Computed values

Q: What does r2SCAN meta-GGA give for ZrSi5C6 (R3)?
A: The average electron effective mass is 0.47 m_e.

Task: estimate the r2SCAN+D3(BJ) result for CdGeN2 (R3m).
Answer: DOS near EF (about ±0.2 eV) 0.116 states/eV per atom

Task: estimate the rVV10 result for Pd6GeSi2 (P-62m).
Answer: E_form -0.53 eV per atom

Task: estimate the HSE06 hybrid DFT result for BaZnIn3 (I-4m2).
Answer: DOS near EF (about ±0.2 eV) 0.291 states/eV per atom

Q: What does r2SCAN meta-GGA give for Ta2Ga5Co (C222)?
A: The D_calc is 10.52 g cm⁻³, the average nearest-neighbor distance ⟨dNN⟩ is 2.639 Å, the cell length a is 5.304 Å, the lattice constant b is 8.602 Å, the c is 5.322 Å and the mean bond length at the Co site for 12-fold coordination is 2.784 Å.

Q: What does SevenNet-0 (machine-learned potential) give for Pd5GeP (P4/mmm)?
A: The incompressibility is 163 GPa.

Task: estimate the DFT-LDA result for ZrWIr6 (P-6m2) (on the lattice of TaWIr6).
Answer: DOS near EF (about ±0.2 eV) 0.422 states/eV per atom

Task: estimate the r2SCAN meta-GGA result for ZrVP (I4/mmm).
Answer: lowest ω_opt(Γ) (< 0 if imaginary) 147.6 cm^-1

Task: estimate the DD-r2SCANH result for ordered Mg0.75Cd0.25O (C2/m).
Answer: calculated electronic band gap 5.46 eV

Q: What does r2SCAN meta-GGA give for LaSc2Ga3 (P4/mmm) (-1.6% biaxial strain in the (001) plane)?
A: The cell length a is 3.413 Å, the c is 10.70 Å, the D_calc is 5.834 g cm⁻³, the average nearest-neighbor distance ⟨dNN⟩ is 2.944 Å, the minimum distance from Ga to its nearest neighbors is 2.880 Å and the largest Ga–ligand distance in the first coordination shell is 3.413 Å.

Task: estimate the HSE06 hybrid DFT result for MgLaAl2 (P4/mmm).
Answer: lowest ω_opt(Γ) (< 0 if imaginary) 92.08 cm^-1

Q: What does PET-OMat-S (machine-learned potential) give for Ga2AlPTe3 (Cm)?
A: The E_form is -0.37 eV per atom.

Q: What does MS0 give for B4PAs2Sb (R3m)?
A: The atomic volume is 14.3 Å³ per atom.

Task: estimate the PET-OMat-S (machine-learned potential) result for ordered In0.4Al0.6P0.8As0.2 (R3m).
Answer: lowest ω_opt(Γ) (< 0 if imaginary) 40.91 cm^-1

Q: What does vdW-DF3-opt2 give for Ag2CdHfS2Te2 (Fmm2) (remark: doubtful)?
A: The average electron effective mass is 0.67 m_e.

Q: What does PBEsol+DMFT give for ordered NiTe0.25S0.75 (Pm) (-0.75% uniaxial strain along [100])?
A: The max. long-lived d moment (PM state) is 0.115 μB, the maximum instantaneous local moment of a d shell is 1.087 μB and the m*/m_band is 1.329.